Computed values

formula; case; theory; remark; initial-state O 1s binding-energy shift (relative to its element's mean in the defect-free film) [eV]; initial-state O 1s binding-energy shift (relative to the same atom without the defect) [eV]
low-density a-InGaZnO₄ model with ρ = 4.75 g·cm⁻³; "O atom (bonded to 1 In and 2 Ga; 3.58 Å from the defect) at interstitial H (charge +1; as a hydroxyl; nearest metals Zn at 2.4 Å, Ga at 2.5 Å, Ga at 2.6 Å, In at 2.8 Å and In at 3.0 Å)"; r2SCAN; "not checked against measurements; a learned potential made the glass; includes a lasting rearrangement of the glass; without the cell's charged background, about 0.2 eV higher per unit of positive charge; with the core hole its sign may differ"; 0.70; 0.62